Computed values

We ran GGA-PBEsol on Cr1 Cu1 Pt6 (space group No. 225) (at 6 GPa) (remark: doubtful) and found that its magnetic moment is 0.25 μB/atom.

We ran optB88-vdW on Ag4 Au5 Mn1 (space group No. 10) (remark: not the ground state) and found that its calculated band gap is 0.00 eV.

We ran MACE-MPA-0 (machine-learned potential) on Bi2 In1 La1 (space group No. 191) and found that its shear modulus (Hill average) is 15.62 GPa, its Young's modulus (Hill average) is 42.02 GPa, its elastic constant C11 is 61.64 GPa, its elastic constant C12 is 35.54 GPa, its elastic constant C13 is 33.33 GPa and its elastic constant C33 is 80.31 GPa.

We ran PET-OMat-S (machine-learned potential) on Li1 Te2 Yb1 (space group No. 74) and found that its volume is 27.8 Å³/atom.